{"compound": "palladium silicide", "space_group": "P6̄2m, no. 189", "system": "Au diffusion via vacancies, substitutional on the Pd site, paired with V_Pd", "method": "PBEsol on r2SCAN geometries", "remark": "not checked against measurements", "solute–vacancy binding enthalpy at 0 K (positive when the pair is bound) [eV]": 0.04}
{"compound": "cyclo[CH(SiH)CHCHCHCH]* -> (Cp)* + SiH* on Si-terminated Mo₅Si₃(110)", "method": "r2SCAN+rVV10//rev-vdW-DF2", "remark": "not checked against measurements", "ΔrE for separately adsorbed species [eV]": 0.31}